First-principles data

r²SCAN predicts that BaAg₆Zn₆ [Immm] has a unscreened plasma energy of free electrons of 5.66 eV, a least unscreened plasma energy over polarisations of 5.46 eV, a lowest plasmon of 9.02 eV, a plasmonic quality −ε1/ε2 at 633 nm of 1.2, a sunlight absorbed by an opaque piece of 24 % and a daylight through a 10 nm film of 29 %.